Computed values

Na3SbAs2Cl2 (Fmm2, orthorhombic), P = 3 GPa by PBEsol (remark: doubtful) → average DOS within approximately ±0.2 eV of the Fermi level 0.358 states/eV per atom